Simulation summary

formula	space group	system	method	result
B₈O₁₁Cl₂	Cmc2₁, orthorhombic	-	r2SCAN meta-GGA	volume 9.0 Å³/atom
Mg2NbN3	C2/m	compare: structure	PBEsol against the same structure	energy in PBEsol above the lower structure in its try's report -12 meV per atom
BeSiO₃	Pbcm, orthorhombic	-	G₀W₀@r2SCAN, before the exciton	calculated band gap by G0W0, before the exciton 9.33 eV
V₂W₃SiC₄	P-6m2, hexagonal	-	DFT (PBE)	density 11.18 g/cm³; energy above competing phases 78 meV/atom; cohesive energy 7.44 eV/atom; states at Fermi level 0.46 per eV per atom